Simulation summary

Task: estimate the r2SCAN + spin-orbit coupling result for n-type carriers in wadeite-type Rb₂TiSi₃O₉ (remark: The electrons are so heavy that they may hop rather than move in bands, which the calculation assumes).
Answer: highest power factor over relaxation time (300 K) 25 ×10¹⁰ W/(m K² s), highest power factor over relaxation time (600 K) 26 ×10¹⁰ W/(m K² s) and highest power factor over relaxation time (900 K) 22 ×10¹⁰ W/(m K² s)

Q: What does HSE06 + spin-orbit coupling give for n-type carriers in ordered SbTe₀.₅S₂.₅ (Cmcm, orthorhombic)?
A: The highest power factor over relaxation time (300 K) is 18 ×10¹⁰ W/(m K² s), the highest power factor over relaxation time (600 K) is 42 ×10¹⁰ W/(m K² s) and the highest power factor over relaxation time (900 K) is 67 ×10¹⁰ W/(m K² s).